Computed values

Crystal & Symmetry & Theory & Result \\
\hline
ScPd$_2$In$_7$ & I4/mmm, No. 139 & DFT-r2SCAN & average QTAIM atomic volume of Sc 13.2 Å³; average QTAIM atomic volume of Pd 21.6 Å³; average QTAIM atomic volume of In 23.5 Å³ \\
HfNiSi3 & Cmmm & DFT-r2SCAN & average QTAIM atomic volume of Hf 13.8 Å³; average QTAIM atomic volume of Ni 14.7 Å³; average QTAIM atomic volume of Si 15.0 Å³ \\
ZrNi2Ir & Pmmn & DFT-r2SCAN & average QTAIM atomic volume of Zr 12.0 Å³; average QTAIM atomic volume of Ni 12.2 Å³; average QTAIM atomic volume of Ir 19.5 Å³ \\
NbMn & Pm-3m, No. 221 & DFT-r2SCAN & average QTAIM atomic volume of Nb 14.2 Å³; average QTAIM atomic volume of Mn 14.2 Å³ \\
Ca$_2$RhCuGa & Imm2, No. 44 & DFT-r2SCAN & average QTAIM atomic volume of Ca 14.6 Å³; average QTAIM atomic volume of Rh 28.5 Å³; average QTAIM atomic volume of Cu 21.7 Å³; average QTAIM atomic volume of Ga 23.2 Å³ \\
SrPdSn & Pnma & DFT-r2SCAN & average QTAIM atomic volume of Sr 19.4 Å³; average QTAIM atomic volume of Pd 26.9 Å³; average QTAIM atomic volume of Sn 28.1 Å³ \\
C$_6$H$_8$N$_2$O$_2$S$_2$ & P2$_1$/c, No. 14 & r2SCAN+rVV10 & average QTAIM atomic volume of C 8.8 Å³; average QTAIM atomic volume of H 6.1 Å³; average QTAIM atomic volume of O 18.6 Å³; average QTAIM atomic volume of N 13.5 Å³; average QTAIM atomic volume of S 15.4 Å³ \\
ZrTi$_3$As$_2$ & I4mm, No. 107 & DFT-r2SCAN & average QTAIM atomic volume of Zr 15.5 Å³; average QTAIM atomic volume of Ti 12.6 Å³; average QTAIM atomic volume of As 24.0 Å³ \\
Mg$_7$Zr & I4/mmm, No. 139 & DFT-r2SCAN & average QTAIM atomic volume of Mg 17.1 Å³; average QTAIM atomic volume of Zr 58.4 Å³ \\
Ti$_5$In$_4$ & I4/mmm, No. 139 & DFT-r2SCAN & average QTAIM atomic volume of Ti 15.0 Å³; average QTAIM atomic volume of In 24.1 Å³ \\
LaNiRhGe2 & I-4m2 & DFT-r2SCAN & average QTAIM atomic volume of La 21.1 Å³; average QTAIM atomic volume of Ni 14.2 Å³; average QTAIM atomic volume of Rh 19.2 Å³; average QTAIM atomic volume of Ge 18.2 Å³ \\
Rh6Ir2Zn & C2/m & DFT-r2SCAN & average QTAIM atomic volume of Rh 13.8 Å³; average QTAIM atomic volume of Ir 15.8 Å³; average QTAIM atomic volume of Zn 10.0 Å³ \\
Tl$_2$CeBiS$_4$ & P2/m, No. 10 & r2SCAN+rVV10 & average QTAIM atomic volume of Tl 30.3 Å³; average QTAIM atomic volume of Ce 20.3 Å³; average QTAIM atomic volume of Bi 22.3 Å³; average QTAIM atomic volume of S 29.1 Å³ \\
Sr$_2$MgWN$_4$ & Pmmn, No. 59 & DFT-r2SCAN & average QTAIM atomic volume of Sr 18.0 Å³; average QTAIM atomic volume of Mg 5.7 Å³; average QTAIM atomic volume of W 12.7 Å³; average QTAIM atomic volume of N 18.9 Å³ \\
La5As4N & I4 & r2SCAN+rVV10 & average QTAIM atomic volume of La 22.9 Å³; average QTAIM atomic volume of As 34.7 Å³; average QTAIM atomic volume of N 21.6 Å³ \\
La2ZnO4 & C2/m & DFT-r2SCAN & average QTAIM atomic volume of La 18.8 Å³; average QTAIM atomic volume of Zn 14.4 Å³; average QTAIM atomic volume of O 15.7 Å³ \\
La3Ni3Al2 & Pnma & DFT-r2SCAN & average QTAIM atomic volume of La 24.9 Å³; average QTAIM atomic volume of Ni 24.7 Å³; average QTAIM atomic volume of Al 12.7 Å³ \\
Rb$_4$Y$_3$NpS$_8$ & R-3m, No. 166 & r2SCAN+rVV10 & average QTAIM atomic volume of Rb 27.3 Å³; average QTAIM atomic volume of Y 14.7 Å³; average QTAIM atomic volume of Np 21.1 Å³; average QTAIM atomic volume of S 33.0 Å³ \\
IrPdIn2 & P4/mmm & DFT-r2SCAN & average QTAIM atomic volume of Ir 20.7 Å³; average QTAIM atomic volume of Pd 17.8 Å³; average QTAIM atomic volume of In 14.9 Å³ \\
Cs$_3$PrPm$_2$S$_6$ & C2/m, No. 12 & r2SCAN+rVV10 & average QTAIM atomic volume of Cs 36.4 Å³; average QTAIM atomic volume of Pr 20.1 Å³; average QTAIM atomic volume of Pm 18.8 Å³; average QTAIM atomic volume of S 33.6 Å³ \\
SrZrSi$_2$O$_7$ & C2, No. 5 & DFT-r2SCAN & average QTAIM atomic volume of Sr 16.6 Å³; average QTAIM atomic volume of Zr 10.4 Å³; average QTAIM atomic volume of Si 2.8 Å³; average QTAIM atomic volume of O 15.6 Å³ \\
Na$_2$CeThTe$_4$ & P2/m, No. 10 & r2SCAN+rVV10 & average QTAIM atomic volume of Na 10.0 Å³; average QTAIM atomic volume of Ce 23.2 Å³; average QTAIM atomic volume of Th 25.2 Å³; average QTAIM atomic volume of Te 48.2 Å³ \\
MgRuIn$_4$ & I4/mcm, No. 140 & DFT-r2SCAN & average QTAIM atomic volume of Mg 6.4 Å³; average QTAIM atomic volume of Ru 23.3 Å³; average QTAIM atomic volume of In 25.1 Å³ \\
Ba$_8$AgBi$_5$ & I-4, No. 82 & r2SCAN+rVV10 & average QTAIM atomic volume of Ba 31.8 Å³; average QTAIM atomic volume of Ag 47.2 Å³; average QTAIM atomic volume of Bi 58.0 Å³ \\